DFT results

RbKO (Pnma) was studied in r2SCAN meta-GGA, where its V/N equals 21 Å³/atom.
monoclinic Be2B3P7O24 (P2/c) was studied in r2SCAN+rVV10, where its V/N equals 10 Å³/atom.
Within r2SCAN meta-GGA, hexagonal Lu3Pd3Bi2As (P-62m) is found to have a V/N of 21 Å³/atom.
Within r2SCAN meta-GGA, orthorhombic BaTlH (Cmcm) is found to have a V/N of 28 Å³/atom.